First-principles data

MoO2(acac)2 adsorbed on Mo(110) precovered with 3.4 C2H5 per nm² (1.75 nm² cell, acac: acetylacetonate) was studied in rev-vdW-DF2 (remark: this method missed its lab check on clean surfaces), where its adsorption energy (negative if bound) equals -5.04 eV.
Within rev-vdW-DF2//r²SCAN+rVV10, MoF6 adsorbed on chlorinated monoclinic HfO2(-111), with 2.3 terminal Cl and 6.9 bridging Cl per nm² (coverage 0.76 per nm², intact) (remark: not checked against measurements) is found to have an adsorption energy (negative if bound) of -0.24 eV.
Within ωB97M-V//r²SCAN+rVV10, Cu(acac)2 on α-Al₂O₃(0001) bearing 15.3 nm⁻² bridging OH (molecular adsorption, coverage 0.73 nm⁻²) (remark: not checked against measurements) is found to have an adsorption energy (negative if bound) of -2.05 eV.
Within RPBE-D3//r²SCAN+rVV10, phenol adsorbed on α-cristobalite SiO2(101) with 4.9 single silanols per nm² (molecular adsorption, coverage 0.61 nm⁻²) (remark: the same calculation in r2SCAN+rVV10 missed its lab check) is found to have an adsorption energy (negative if bound) of -0.78 eV.
Within r²SCAN+rVV10//rev-vdW-DF2, BH3 adsorbed on Ru(10-15) (remark: the same calculation in rev-vdW-DF2 missed its lab check) is found to have an adsorption energy (negative if bound) of -3.20 eV.
Within r²SCAN+rVV10, acetylacetone (enol) adsorbed on Si(100)-(2×1), with one OH and one H on each dimer, and every OH on the same side of the row (molecular adsorption, coverage 0.85 nm⁻²) (remark: not checked against measurements; at best metastable, as a reacted form is lower in r2SCAN+rVV10) is found to have an adsorption energy (negative if bound) of -0.69 eV.
Within ωB97M-V//r²SCAN+rVV10, RuCp2 adsorbed on hydroxylated anatase TiO2(001), with 4.7 terminal OH per nm² (coverage 0.78 per nm², intact) (remark: not checked against measurements; the real surface's reconstruction is left out) is found to have an adsorption energy (negative if bound) of -0.76 eV.
F/Ge(100)-p(2×2) (bare surface, buckled dimers) (surface coverage 0.78 /nm²) was studied in HSE06-D3//r²SCAN+rVV10 (remark: the same calculation in r2SCAN+rVV10 missed its lab check), where its adsorption energy (negative if bound) equals -4.30 eV and its adsorption energy (against half a free F2 molecule) equals -3.52 eV.
Within optB88-vdW//rev-vdW-DF2, CH₄(ads) on Rh(111) (remark: the same calculation in rev-vdW-DF2 missed its lab check) is found to have an adsorption energy (negative if bound) of -0.19 eV.
Zr(NMe2)4 adsorbed on bare bixbyite Y2O3(111) (molecular adsorption, coverage 0.52 nm⁻²) was studied in r²SCAN+rVV10 (remark: not checked against measurements), where its adsorption energy (negative if bound) equals -3.33 eV.
Within RPBE//rev-vdW-DF2, Ti(N(CH3)2)4 adsorbed on Si-terminated C54-TiSi2(111) precovered with 17.6 Ti per nm² (A = 1.82 nm²) (remark: the same calculation in rev-vdW-DF2 missed its lab check on clean surfaces; the program warned about an electronic state) is found to have an adsorption energy (negative if bound) of -0.69 eV.
NMe3 adsorbed on β-Si3N4(0001) with 6.0 NH2 and 6.0 NH per nm² (molecular adsorption, coverage 0.67 nm⁻²) was studied in ωB97M-V//r²SCAN+rVV10 (remark: not checked against measurements), where its adsorption energy (negative if bound) equals -0.41 eV.